Computed values

When the gas-phase reaction MoOCl4 + cyclo[OSiH2OSiH2] → MoO(OSiH2OSiH2Cl)Cl3 (second reactant: a molecular model of a siloxane ring of two Si; surface modeled: silica) is calculated with PBE0-D3(BJ)//ωB97X-D3(BJ) (remark: not checked against measurements; the new group bends back onto the metal, which a surface may not allow), the reaction enthalpy at 298 K is -150.2 kJ/mol.

We ran r2SCAN molecular dynamics on the recoil ejection of O from the surface of amorphous SiO2 with 4.1 Si-CH3 per nm² (kick along the outward normal to the O atom, which has 2 O-Si bonds to the surface and lies 1.86 Å below the highest atom, 1.45 nm² cell at 0 K, one trajectory after a recoil of 10.5 eV) (remark: a learned potential made the glass) and found that its kinetic energy of the O along the normal (at 4.95 fs) is 8.29 eV, its kinetic energy of the O along the normal (at 11.02 fs) is 4.46 eV, its kinetic energy of the O along the normal (at 19.48 fs) is 1.71 eV, its kinetic energy of the O along the normal (at 31.48 fs) is 1.01 eV, its kinetic energy of the O along the normal (at 47.98 fs) is 0.64 eV and its kinetic energy of the O along the normal (at 65.98 fs) is 0.52 eV.

When an In atom (bonded to 5 O at 2.09 to 2.19 Å) in amorphous multicomponent oxide with In, Ga and Zn cations in a mole ratio of 5:1:3 (defect-free, quenched sample 3) is calculated with LAK on r2SCAN geometries (remark: such values missed their lab check, which had only other elements; a learned potential made the glass; the sign means little, as η is near 1), the quadrupole coupling C_Q of ¹¹⁵In is 229 MHz.

When P42/nmc tetragonal HfO2 containing 12.5% lanthanum and 6.25% tungsten on the metal sites (stress-free, one quasi-random Hf26La4W2O64 cell) is calculated with DFT-LDA (remark: the same calculation in r2SCAN+rVV10 missed its lab check; the tetragonal cell is distorted, and is tetragonal only on average), the energy relative to the polar Pca21 phase is -17.6 meV per formula unit.

We ran harmonic transition-state theory on r2SCAN+rVV10//rev-vdW-DF2 on the reaction CoCp2* → Co(cyclo[CCHCHCHCH])(Cp)* + H* on Co/Si-terminated CoSi(100) precovered with 20.5 Co per nm² (1.56 nm² cell) (remark: the same calculation in rev-vdW-DF2 missed its lab check on clean surfaces' barriers; the energy of spin polarization is rev-vdW-DF2's; it may split as it lands; the slab's lower magnetic state isn't used; may be too fast, as any rise to the separated fragments isn't counted) and found that its log10 of the forward rate constant in s⁻¹ (200 °C) is 13.0, its log10 of the forward rate constant in s⁻¹ (300 °C) is 13.1 and its log10 of the forward rate constant in s⁻¹ (400 °C) is 13.1.

We ran HSE06 on r2SCAN geometries on glide on (111) with slip vector 1/6[11-2] in gallium arsenide [F-43m] (in the glide set, with 2×10²⁰ free holes per cm³) (remark: not checked against measurements) and found that its unstable stacking fault energy (relaxed only along the normal) is 1259 mJ/m² and its fault energy after the whole slip (relaxed only along the normal) is 43.6 mJ/m².

We ran RPBE//rev-vdW-DF2 on CH3NH2 adsorbed on Ni-terminated δ-Ni2Si(100) (axes b < a < c) (remark: the same calculation in rev-vdW-DF2 missed its lab check on binding energies) and found that its harmonic free energy of adsorption at 10 Pa (200 °C) is 0.38 eV, its harmonic free energy of adsorption at 10 Pa (300 °C) is 0.62 eV and its harmonic free energy of adsorption at 10 Pa (400 °C) is 0.86 eV.

We ran B2GP-PLYP-D3(BJ)//ωB97X-D3(BJ) on the gas-phase dissociative ionization e⁻ + SiBr3I → SiBr3 + I⁺ + 2 e⁻ (remark: not checked against measurements) and found that its thermochemical threshold energy at 0 K is 13.21 eV.

We ran HSE06 + one-dimensional multiphonon theory on a nearest-neighbor Vac_{Si}–Sn_{Si} pair in silicon (net spin 1 μB at charge +1 and 2 μB at charge 0) (remark: it has rearranged away from the named sites; the spin is unsure; from an extrapolated curve; other routes probably dominate; such values missed their lab check badly, and real capture can be far faster) and found that its direct multiphonon capture cross-section at 300 K (hole capture at charge 0) is 3.1e-18 cm², its direct multiphonon capture cross-section at 150 K (hole capture at charge 0) is 9.7e-19 cm², its direct multiphonon capture cross-section at 450 K (hole capture at charge 0) is 8.5e-18 cm², its direct multiphonon capture coefficient at 300 K (hole capture at charge 0) is 4.9e-11 cm³/s and its activation energy of the capture cross-section near 300 K (hole capture at charge 0) is 0.06 eV.

We ran HSE06 ΔSCF on a Zr atom (bonded to 1 H at 1.97 Å and 7 O at 2.03 to 2.38 Å; bonded to the added H; 1.0 Å into the orthorhombic Hf0.5Zr0.5O2 from the interface) at interstitial H (charge -1; 1.1 Å into the orthorhombic Hf0.5Zr0.5O2 from the interface) in a stack of amorphous SiO2 with an orthorhombic Hf0.5Zr0.5O2(100) overlayer (remark: atoms' shifts narrowly missed their lab check; one small model of the interface; the alloy is an ordered stand-in) and found that its core-level Zr 3d binding-energy shift (relative to the mean line inside the orthorhombic Hf0.5Zr0.5O2 without the defect) is -0.72 eV.

We ran rev-vdW-DF2//r2SCAN+rVV10 on the reaction O-H* + MoCl5 → O-MoCl4* + HCl at a full inhibitor layer of (dimethylamino)trimethylsilane (bound by SiMe3(NMe2) + H* → SiC3H9* + C2H7N; 3.9 per nm²) on amorphous Ta2O5 with 4.7 OH per nm² (1.27 nm² cell) (remark: not checked against measurements; a surface atom is drawn up, over an unknown barrier; from a constrained structure, not a true saddle; one patch of a glass that a learned potential made; the slab has a lower form) and found that its transition-state energy (relative to the separated reactants) is 3.71 eV, its activation barrier (from the adsorbed state) is 4.19 eV and its shift of the transition-state energy by the inhibitor (inhibited less uninhibited surface, each at its best site) is 5.65 eV.

We ran r2SCAN meta-GGA on a Zn atom (bonded to 4 O; 3.50 Å from the defect) at an O vacancy holding one H (charge -1; as H on metal; the missing O was bonded to 1 In and 3 Zn; nearest metals Zn at 1.5 Å, Zn at 2.0 Å, Zn at 2.1 Å, In at 2.1 Å and In at 3.5 Å) in amorphous indium-zinc oxide (1:3 In:Zn) (remark: such values missed their lab check; a learned potential made the glass; it may ionize in a larger cell; metals trap two of the electrons, and in HSE06 such forms are almost never as stable as charge +1) and found that its quadrupole coupling C_Q of ⁶⁷Zn is 27.6 MHz and its field-gradient asymmetry η is 0.55.

When Ir(111) with adsorbed cyclo-C(CH3)(NCH3)N(CH3)Si is calculated with rev-vdW-DF2 (remark: this method missed its lab check), the formation energy (against CH4(g), NH3(g), SiH4(g) and H2(g)) is 1.58 eV.

When Nb_Al–V_Al defect complex in niobium trialuminide [I4/mmm] (D022 structure) is calculated with PBEsol + transition-state theory with r2SCAN vibrations (remark: the same calculation in r2SCAN missed its lab check on diffusion in compounds), the log10 of the defect's own diffusion coefficient in cm²/s at 300 °C (along c) is -15.8.

When the gas-phase dissociative ionization e⁻ + IrI4 → IrI3⁺ + I + 2 e⁻ is calculated with PBE0-D3(BJ)//ωB97X-D3(BJ) (remark: not checked against measurements; includes a large, rough spin-orbit shift; a ground state's spin is unsure), the thermochemical threshold energy at 0 K is 10.03 eV.

When an O atom (of a hydroxyl; neighbours Ga at 1.87 Å (which has 4 O), Ga at 1.95 Å (5 O); H at 1.002 Å; 1.0 Å from the defect) at interstitial H (charge +1; as a hydroxyl; nearest metals Ga at 2.4 Å, Ga at 2.4 Å, Ga at 2.7 Å, Ga at 2.7 Å and Ga at 2.7 Å) in amorphous-phase Ga2O3 is calculated with r2SCAN meta-GGA (remark: not checked against measurements; a learned potential made the glass; without the cell's charged background, about 0.2 eV higher per unit of positive charge; with the core hole its sign may differ), the initial-state O 1s binding-energy shift (relative to its element's mean in the defect-free film) is 0.52 eV and the initial-state O 1s binding-energy shift (relative to the same atom without the defect) is 1.15 eV.